Calculated properties

Q: What does transition-state theory on optB88-vdW//r²SCAN+rVV10 give for the reaction Ru(EtCp)2 → C14H17Ru* + H* (by C-H scission; Ru(EtCp)2 = bis(ethylcyclopentadienyl)ruthenium) at a full inhibitor layer of methanethiol (bound by MeSH → CH3S* + ½ H2; 6.3 per nm²), less one molecule per cell, on clean Ru(0001) surface (10 Pa gas pressure, 1.57 nm² cell) (remark: not checked against measurements; assumes that the H is carried off; with estimated vibrations)?
A: The log10 of the net rate per site in s⁻¹, ignoring competing reactions (150 °C) is -3.9, the log10 of the net rate per site in s⁻¹, ignoring competing reactions (250 °C) is -3.5 and the log10 of the net rate per site in s⁻¹, ignoring competing reactions (350 °C) is -3.1.

Q: What does transition-state theory on ωB97M-V//r²SCAN+rVV10 give for the reaction N-H* + HfCp(NMe2)3 → N-Hf(C5H5)(NMe2)2* + HNMe2 (HfCp(NMe2)3 = (cyclopentadienyl)tris(dimethylamido)hafnium) at a full inhibitor layer of benzenethiol (bound by PhSH + NH2* → C6H5S* + NH3; 3.4 per nm²) on amorphous Si3N4 with 4.3 NH2 and 4.3 NH per nm² (1.16 nm² cell, gas at 10 Pa) (remark: not checked against measurements; from a constrained structure, not a true saddle; its edge-sharing tetrahedra may be unusually reactive; one patch of a glass that a learned potential made; the final products' energy is unknown; the slab has a lower form; with estimated vibrations)?
A: The log10 of the net rate per site in s⁻¹, ignoring competing reactions (150 °C) is -77.1, the log10 of the net rate per site in s⁻¹, ignoring competing reactions (250 °C) is -63.2 and the log10 of the net rate per site in s⁻¹, ignoring competing reactions (350 °C) is -53.7.

Task: estimate the transition-state theory on rev-vdW-DF2//r²SCAN+rVV10 result for the reaction HfCl4 → HfCl4* (between the inhibitors) at a full inhibitor layer of 3-hexyne (bound by hexyne + H* → C6H11*; 2.7 per nm²) on a-TiO₂ slab with 4.1 surface OH per nm² (10 Pa gas pressure, 1.46 nm² cell) (remark: not checked against measurements; a lower path may exist; from a constrained structure, not a true saddle; one patch of a glass that a learned potential made; the top may be a constrained point on the way into the layer; with estimated vibrations).
Answer: log10 of the net rate per site in s⁻¹, ignoring competing reactions (150 °C) -5.7, log10 of the net rate per site in s⁻¹, ignoring competing reactions (250 °C) -2.1 and log10 of the net rate per site in s⁻¹, ignoring competing reactions (350 °C) -1.1

Task: estimate the transition-state theory on r²SCAN+rVV10 result for the reaction O-H* + MoCl5 → O-MoCl4* + HCl at a full inhibitor layer of acetic acid (bound by AcOH + OH* → C2H3O2* + H2O; 4.5 per nm²), less one molecule per cell, on hydroxylated m-ZrO₂(1̄11), bridging OH coverage 4.5 nm⁻² (10 Pa gas pressure, 1.33 nm² cell) (remark: not checked against measurements; an unconfirmed saddle; with estimated vibrations).
Answer: log10 of the net rate per site in s⁻¹, ignoring competing reactions (250 °C) 3.0, log10 of the net rate per site in s⁻¹, ignoring competing reactions (400 °C) 2.3 and log10 of the net rate per site in s⁻¹, ignoring competing reactions (550 °C) 1.8

Q: What does transition-state theory on rev-vdW-DF2//r²SCAN+rVV10 give for the reaction [CH2O3S]H* + RuO4 → [CH2O3S]ORuO2(OH)* at a full inhibitor layer of methanesulfonic acid (bound by MeSO3H + OH* → CH3SO3* + H2O; 0.7 per nm²) on methylated amorphous SiO2 (a model of SiOCH), with 2.8 Si-CH3 and 1.4 OH per nm² (1.45 nm² cell, gas at 10 Pa) (remark: not checked against measurements; an unconfirmed saddle; one patch of a glass that a learned potential made; the slab may have a lower form; with estimated vibrations)?
A: The log10 of the net rate per site in s⁻¹, ignoring competing reactions (150 °C) is -13.1, the log10 of the net rate per site in s⁻¹, ignoring competing reactions (250 °C) is -10.6 and the log10 of the net rate per site in s⁻¹, ignoring competing reactions (350 °C) is -9.3.

Task: estimate the transition-state theory on r²SCAN+rVV10 result for the reaction O-H* + Ru(tmm)(CO)3 → O-Ru(CO)3(tmm·H)* (Ru(tmm)(CO)3 = tricarbonyl(trimethylenemethane)ruthenium) at a full inhibitor layer of butylphosphonic acid (bound by BuPO3H2 + OH* → PC4H10O3* + H2O; 5.4 per nm²), less one molecule per cell, on amorphous Al2O3 with 7.2 OH per nm² (1.11 nm² cell, gas at 10 Pa) (remark: not checked against measurements; from a constrained structure, not a true saddle; one patch of a glass that a learned potential made; the final products' energy is unknown; the reference layer relaxed to a lower form; the slab has a lower form; with estimated vibrations).
Answer: log10 of the net rate per site in s⁻¹, ignoring competing reactions (150 °C) -79.3, log10 of the net rate per site in s⁻¹, ignoring competing reactions (250 °C) -64.5 and log10 of the net rate per site in s⁻¹, ignoring competing reactions (350 °C) -54.4

Task: estimate the transition-state theory on rev-vdW-DF2//r²SCAN+rVV10 result for the reaction O-H* + HfCl4 → O-HfCl3* + HCl at a full inhibitor layer of CF3COOH (bound by CF3COOH + OH* → C2O2F3* + H2O; 4.2 per nm²), less one molecule per cell, on amorphous HfO2 with 6.7 OH per nm² (1.19 nm² cell, gas at 10 Pa) (remark: not checked against measurements; from a constrained structure, not a true saddle; one patch of a glass that a learned potential made; the products lie above the transition state; with estimated vibrations).
Answer: log10 of the net rate per site in s⁻¹, ignoring competing reactions (150 °C) -4.5, log10 of the net rate per site in s⁻¹, ignoring competing reactions (250 °C) -3.3 and log10 of the net rate per site in s⁻¹, ignoring competing reactions (350 °C) -2.5

Task: estimate the transition-state theory on optB88-vdW//r²SCAN+rVV10 result for the reaction Ru(acac)2(CO)2 → Ru(acac)(CO)2* + acac* (Ru(acac)2(CO)2 = bis(acetylacetonato)dicarbonylruthenium) on clean W(110) surface (10 Pa gas pressure, 1.48 nm² cell) (remark: r2SCAN+rVV10 missed its lab check on sticking probabilities; crowded by its periodic images; the adsorbed molecule has a nearly broken bond; the product can fall back, so it assumes a further step that takes 1 s; the saddle covers only part of the step).
Answer: log10 of the net rate per site in s⁻¹, ignoring competing reactions (150 °C) 0.6, log10 of the net rate per site in s⁻¹, ignoring competing reactions (250 °C) 0.3, log10 of the net rate per site in s⁻¹, ignoring competing reactions (350 °C) 0.1 and log10 of the net rate per site in s⁻¹, ignoring competing reactions (450 °C) 0.0